[r2SCAN+U] Li₃Mg₂Mo₃O₈ (space group I2₁3): volume per atom = 9.9 Å^3/atom
[r2SCAN meta-GGA] Ga₂IrO₆ (space group C2): volume per atom = 10.2 Å^3/atom
[r2SCAN+rVV10] (AsF₃)(BF₃) (space group P2₁2₁2₁): volume per atom = 15.0 Å^3/atom
[r2SCAN meta-GGA] ZnAlGeN₃ (space group P6₁): volume per atom = 11.1 Å^3/atom
[r2SCAN meta-GGA] Co2Hf2NbN5 (space group C2/m): volume per atom = 10.7 Å^3/atom
[r2SCAN+U] CeAgCl₆ (space group P2₁/c): volume per atom = 28.4 Å^3/atom
[r2SCAN meta-GGA] Mo₃Ag₂Si₅ (space group Cccm): volume per atom = 16.6 Å^3/atom
[r2SCAN meta-GGA] Ti7Ge (space group P-6m2): volume per atom = 16.8 Å^3/atom
[r2SCAN meta-GGA] EuPtTiTe₅ (space group Cm): volume per atom = 32.0 Å^3/atom
[r2SCAN+U] VSbO₃ (space group Pnma): volume per atom = 11.8 Å^3/atom
[r2SCAN meta-GGA] Cr₂Si (space group Cmcm): volume per atom = 12.6 Å^3/atom
[r2SCAN meta-GGA] TaFe₄ (space group I4/mmm): volume per atom = 12.8 Å^3/atom
[r2SCAN meta-GGA] CaTaWC (space group Cmcm): volume per atom = 20.0 Å^3/atom
[r2SCAN+rVV10] SnOS (space group C2/c): volume per atom = 18.8 Å^3/atom
[r2SCAN meta-GGA] Sr₂Nb₂O₅ (space group I4/mmm): volume per atom = 14.2 Å^3/atom
[HSE06+D3] NdPd₃H₄ (space group P-42₁m): volume per atom = 10.3 Å^3/atom